Calculated properties

Q: What does r2SCAN+rVV10 give for C16H7CuN9 [P-1]?
A: The field gradient Vzz (Cu) is -14.7 ×10²¹ V/m², the field gradient's asymmetry (Cu) is 0.02, the quadrupole coupling size (Cu) is 78.1 MHz and the highest NQR line (Cu) is 39.0 MHz.

Task: estimate the DFT (r2SCAN) result for HfN (hafnium mononitride) [No. 194].
Answer: field gradient Vzz (N) -0.66 ×10²¹ V/m², field gradient's asymmetry (N) 0.00, quadrupole coupling size (N) 0.328 MHz and highest NQR line (N) 0.246 MHz

Task: estimate the r2SCAN+rVV10 result for CaRhSb2 [R3m].
Answer: field gradient Vzz (Ca) -1.24 ×10²¹ V/m², field gradient's asymmetry (Ca) 0.00, quadrupole coupling size (Ca) 1.22 MHz, highest NQR line (Ca) 0.262 MHz, field gradient Vzz (Rh) 2.47 ×10²¹ V/m² and field gradient's asymmetry (Rh) 0.00

Q: What does r2SCAN+rVV10 give for Cu$_{2}$Yb$_{3}$O$_{4}$Br$_{2}$ [No. 139]?
A: The field gradient Vzz (Cu) is 9.03 ×10²¹ V/m², the field gradient's asymmetry (Cu) is 0.00, the quadrupole coupling size (Cu) is 48.0 MHz, the highest NQR line (Cu) is 24.0 MHz, the field gradient Vzz (O) is 5.68 ×10²¹ V/m² and the field gradient's asymmetry (O) is 0.27.

Q: What does r2SCAN+rVV10 give for Lu2CBr2 [R-3m]?
A: The field gradient Vzz (Br) is 5.55 ×10²¹ V/m², the field gradient's asymmetry (Br) is 0.00, the quadrupole coupling size (Br) is 41.4 MHz and the highest NQR line (Br) is 20.7 MHz.

Q: What does DFT (r2SCAN) give for CoFe$_{5}$ [No. 164]?
A: The field gradient Vzz (Co) is 0.05 ×10²¹ V/m², the field gradient's asymmetry (Co) is 0.00, the quadrupole coupling size (Co) is 0.493 MHz and the highest NQR line (Co) is 0.106 MHz.

Q: What does DFT (r2SCAN) give for GaZn$_{2}$Rh [No. 194]?
A: The field gradient Vzz (Ga) is 15.4 ×10²¹ V/m², the field gradient's asymmetry (Ga) is 0.00, the quadrupole coupling size (Ga) is 63.8 MHz and the highest NQR line (Ga) is 31.9 MHz.

Task: estimate the DFT (r2SCAN) result for InCu$_{2}$S$_{3}$ [No. 9].
Answer: field gradient Vzz (In) 4.11 ×10²¹ V/m², field gradient's asymmetry (In) 0.91, quadrupole coupling size (In) 76.7 MHz and highest NQR line (In) 11.9 MHz

Q: What does DFT (r2SCAN) give for WSr$_{2}$O$_{5}$ [No. 62]?
A: The field gradient Vzz (W) is -15.7 ×10²¹ V/m² and the field gradient's asymmetry (W) is 0.50.

Q: What does r2SCAN+U+rVV10 give for K2Co(C2O4)2·6H2O [P21/c]?
A: The field gradient Vzz (K) is 1.98 ×10²¹ V/m², the field gradient's asymmetry (K) is 0.39, the quadrupole coupling size (K) is 2.88 MHz, the highest NQR line (K) is 1.48 MHz, the field gradient Vzz (Co) is -11.1 ×10²¹ V/m² and the field gradient's asymmetry (Co) is 0.62.

Q: What does DFT (r2SCAN) give for Ca7GeN6 [Pbcn]?
A: The field gradient Vzz (Ge) is 1.06 ×10²¹ V/m², the field gradient's asymmetry (Ge) is 0.89, the quadrupole coupling size (Ge) is 5.03 MHz and the highest NQR line (Ge) is 0.782 MHz.

Q: What does DFT (r2SCAN) give for Pt$_{3}$PdCo [No. 12]?
A: The field gradient Vzz (Co) is 4.55 ×10²¹ V/m², the field gradient's asymmetry (Co) is 0.09, the quadrupole coupling size (Co) is 46.2 MHz, the highest NQR line (Co) is 9.90 MHz, the field gradient Vzz (Pd) is -2.17 ×10²¹ V/m² and the field gradient's asymmetry (Pd) is 0.77.

Task: estimate the DFT (r2SCAN) result for ZrPa$_{2}$Sr$_{3}$N$_{6}$ [No. 12].
Answer: field gradient Vzz (Zr) 4.74 ×10²¹ V/m², field gradient's asymmetry (Zr) 0.05, quadrupole coupling size (Zr) 20.2 MHz and highest NQR line (Zr) 6.05 MHz

Task: estimate the r2SCAN+rVV10 result for BiBa$_{5}$P$_{2}$ [No. 140].
Answer: field gradient Vzz (Bi) -2.02 ×10²¹ V/m², field gradient's asymmetry (Bi) 0.00, quadrupole coupling size (Bi) 20.6 MHz, highest NQR line (Bi) 3.43 MHz, field gradient Vzz (P) -1.02 ×10²¹ V/m² and field gradient's asymmetry (P) 0.94

Task: estimate the DFT (r2SCAN) result for AlMgBaSi$_{2}$ [No. 119].
Answer: field gradient Vzz (Ba) 6.40 ×10²¹ V/m², field gradient's asymmetry (Ba) 0.00, quadrupole coupling size (Ba) 36.5 MHz, highest NQR line (Ba) 18.3 MHz, field gradient Vzz (Mg) -0.37 ×10²¹ V/m² and field gradient's asymmetry (Mg) 0.00

Task: estimate the DFT (r2SCAN) result for AlZnZr [No. 187].
Answer: field gradient Vzz (Zr) -11.6 ×10²¹ V/m², field gradient's asymmetry (Zr) 0.00, quadrupole coupling size (Zr) 49.3 MHz, highest NQR line (Zr) 14.8 MHz, field gradient Vzz (Zn) 3.51 ×10²¹ V/m² and field gradient's asymmetry (Zn) 0.00

Q: What does DFT (r2SCAN) give for InZnAg$_{2}$Mg [No. 156]?
A: The field gradient Vzz (Mg) is 2.56 ×10²¹ V/m², the field gradient's asymmetry (Mg) is 0.00, the quadrupole coupling size (Mg) is 12.3 MHz, the highest NQR line (Mg) is 3.70 MHz, the field gradient Vzz (Zn) is -4.86 ×10²¹ V/m² and the field gradient's asymmetry (Zn) is 0.00.

Task: estimate the DFT (r2SCAN) result for Pd$_{5}$Mn$_{2}$Ge [No. 55].
Answer: field gradient Vzz (Mn) 0.96 ×10²¹ V/m², field gradient's asymmetry (Mn) 0.97, quadrupole coupling size (Mn) 7.64 MHz, highest NQR line (Mn) 2.03 MHz, field gradient Vzz (Ge) 5.51 ×10²¹ V/m² and field gradient's asymmetry (Ge) 0.09

Q: What does r2SCAN+rVV10 give for Bi$_{5}$SnPt$_{3}$ [No. 10]?
A: The field gradient Vzz (Sn) is -12.4 ×10²¹ V/m² and the field gradient's asymmetry (Sn) is 0.77.

Q: What does DFT (r2SCAN) give for Ga$_{6}$Zr$_{2}$Y [No. 191]?
A: The field gradient Vzz (Y) is -1.04 ×10²¹ V/m², the field gradient's asymmetry (Y) is 0.00, the field gradient Vzz (Zr) is -0.53 ×10²¹ V/m², the field gradient's asymmetry (Zr) is 0.00, the quadrupole coupling size (Zr) is 2.26 MHz and the highest NQR line (Zr) is 0.678 MHz.

Task: estimate the r2SCAN+rVV10 result for NiPSe$_{4}$ [No. 12].
Answer: field gradient Vzz (Ni) 2.31 ×10²¹ V/m², field gradient's asymmetry (Ni) 0.74, quadrupole coupling size (Ni) 9.05 MHz, highest NQR line (Ni) 4.92 MHz, field gradient Vzz (P) -1.74 ×10²¹ V/m² and field gradient's asymmetry (P) 0.53

Q: What does DFT (r2SCAN) give for Ni$_{4}$Hf$_{3}$P$_{4}$ [No. 71]?
A: The field gradient Vzz (Ni) is 0.70 ×10²¹ V/m², the field gradient's asymmetry (Ni) is 0.59, the quadrupole coupling size (Ni) is 2.74 MHz and the highest NQR line (Ni) is 1.45 MHz.

Q: What does r2SCAN+rVV10 give for LiBiIn2Cl6 [P21/c]?
A: The field gradient Vzz (Li) is -0.011 ×10²¹ V/m², the field gradient's asymmetry (Li) is 0.97, the quadrupole coupling size (Li) is 0.011 MHz, the highest NQR line (Li) is 0.006 MHz, the field gradient Vzz (Bi) is 1.97 ×10²¹ V/m² and the field gradient's asymmetry (Bi) is 0.37.

Task: estimate the DFT (r2SCAN) result for Ga$_{3}$TiZr$_{5}$ [No. 193].
Answer: field gradient Vzz (Ti) -1.14 ×10²¹ V/m², field gradient's asymmetry (Ti) 0.02, quadrupole coupling size (Ti) 6.80 MHz, highest NQR line (Ti) 1.46 MHz, field gradient Vzz (Ga) -3.16 ×10²¹ V/m² and field gradient's asymmetry (Ga) 0.01